Formula; Symmetry; System; measured; Functional; EA [eV]
α-PbO2-type GeO2; Pbcn; (001) surface, 7.2 Å film; -; RPBE; 5.15
rhombohedral ordered InP0.5Sb0.5; R3m, No. 160; (11-20)-oriented surface, 4.4 Å thin film; -; PBE; 3.64
α-quartz SiO2; P3121; (0001) surface, 11.0 Å film; SiO2 (amorphous): electron affinity 0.9 eV (298 K); HSE06@PBE; 4.22
monoclinic ordered ZnS0.5Se0.25Te0.25; Cm, No. 8; (010)-oriented surface, 10.1 Å thin film; -; PBE; 3.77